[RPBE//rev-vdW-DF2] RuCp2 adsorbed on Ru(0001) precovered with 5.0 O per nm², 1.59 nm² cell (remark: the same calculation in rev-vdW-DF2 missed its lab check on clean surfaces): adsorption energy ΔE_ads (exothermic negative) = 0.41 eV, change in adsorption energy relative to the clean surface (positive = weaker binding) = -0.09 eV
[r2SCAN+rVV10] O2 adsorbed on bare α-Al2O3(0001), coverage 0.73 per nm², intact (remark: not checked against measurements): adsorbate binding energy E_b (more negative = stronger binding) = -0.32 eV
[DFT (r2SCAN)] tantalum(IV) carbide in Fm-3m, cubic, interstitial Ru (Ru_{i}) diffusion: net atomic charge of Ru from Bader analysis, lowest-energy state = -0.05 e, Ru magnetic moment in the lowest-energy configuration = 0.0 μB, ground-state relaxation volume = 24.4 Å^3, closest Ru-C contact in the lowest-energy structure = 1.99 Å, closest Ru-Ta contact in the lowest-energy structure = 2.20 Å
[rev-vdW-DF2] the reaction CH3CH2CH* → CH3CH2C* + H* on Si-terminated Mo3Si(110) (remark: not checked against measurements): ΔE_r (each adsorbed species calculated separately) = 0.22 eV
[r2SCAN-D4//ωB97X-D3(BJ)] gaseous NiS, name: nickel monosulfide (remark: not checked against measurements): vertical ionization potential = 8.80 eV, first adiabatic ionization energy = 8.96 eV
[DFT (r2SCAN)] polar orthorhombic (Pca21) Hf0.5Zr0.5O2 with Yb on 18.8% of the cation sites and compensating vacancies on 4.69% of the O sites, stress-free, one quasi-random Hf13Zr13Yb6O61 cell (remark: not checked against measurements; the polar phase is strongly distorted): polycrystalline bulk modulus in the Hill approximation = 207 GPa, arithmetic mean of the Voigt and Reuss shear moduli = 88 GPa
[r2SCAN+rVV10] glassy phosphosilicate network of composition Si32P4O74 with 0.125 P atoms per Si, reaction P=O + H2O → P(OH)-OH of one molecule with one P=O bond, at one 1.45 Å bond picked as typical, with the attacked P bonded to O at 1.45, O at 1.55, O at 1.55 and O at 1.59 Å, and the double bond's O to 1 P, at the transition state (remark: the glass is a bond-switching model): Bader charge on the attacked P atom = 3.75 e, double-bond O Bader charge = -1.44 e, net atomic charge of the molecule's O from Bader analysis = -1.27 e, partial charge (Bader) on the transferred H = 0.65 e
[r2SCAN-D4//ωB97X-D3(BJ)] the gas-phase dissociative ionization e⁻ + TaS → Ta + S⁺ + 2 e⁻ (remark: not checked against measurements; includes a large, rough spin-orbit shift; a ground state's spin is unsure; an atom's spin-orbit lowering may be too small): 0 K thermochemical limit for the reaction = 15.93 eV
[LAK on r2SCAN geometries] a-In-Zn-O (cation ratio In:Zn = 1:2), O atom (bonded to 1 In and 3 Zn; 3.69 Å from the defect) at an O vacancy holding two H (charge 0; as two H on metals; the missing O was bonded to 2 In and 2 Zn; nearest metals Zn at 1.9 Å, In at 2.1 Å, In at 2.2 Å, Zn at 3.0 Å and Zn at 3.3 Å) (remark: such values missed their lab check; a learned potential made the glass): C_Q (e²qQ/h) of ¹⁷O = -3.01 MHz
[ωB97M-V//ωB97X-D3(BJ)] gaseous InMe, name: methylindium (remark: not checked against measurements): vertical ionization potential = 7.56 eV, first adiabatic ionization energy = 7.41 eV
[optB88-vdW//rev-vdW-DF2] the reaction HCO* → CO* + H* on Ir(111) (remark: the same calculation in rev-vdW-DF2 missed its lab check): transition-state energy relative to the adsorbed reactant = 0.50 eV
[PBEsol on HSE06 geometries] wurtzite gallium mononitride, F_{i}–Vac_{Ga}, charge -1, spin 1/2, about C1 symmetry, nucleus: Ga with 4 N at 1.94 to 1.95 Å, 4.69 Å from the atom with the most spin: ⁶⁹Ga quadrupole coupling constant = 2.77 MHz, local spin population from Voronoi analysis = 0.003 electrons